At the PBE level, NiRu3 in Pm-3m (remark: doubtful: it includes the strain energy of another functional's geometry) shows a mixing enthalpy (reference states: Ni and Ru, both in space group Fm-3m) of 101.5 meV per atom.